DFT results

- Ba2TaO4 in I4/mmm, at 4 gigapascals: DFT-HSE06 calculated band gap 0.0 eV
- BaNiO3 in P63mc, uniaxial [1-100] strain of +2.4%, laterally clamped: DFT-HSE06 (remark: doubtful: the cells may differ in a second way, such as a distortion that only some of them made, so their differences needn't come from the stated change) calculated band gap 3.1 eV
- Ru5Al in P-62m: HSE12s calculated band gap 0.0 eV
- PtRuAl2 in Fm-3m: DFT (LDA) calculated band gap 0.0 eV
- Sr4GeTeI2 in P2/m: DFT-HSE06 calculated band gap 0.7 eV
- SrYNO in P4/mmm, on the lattice of CaYNO: DFT-r2SCAN calculated band gap 0.5 eV
- In2Ge2ScGaTe6 in C2: DFT-HSE06 calculated band gap 0.0 eV
- Cs4H4TeS3 in Cm, on the lattice of Rb4H4TeS3: DFT-HSE06 calculated band gap 2.1 eV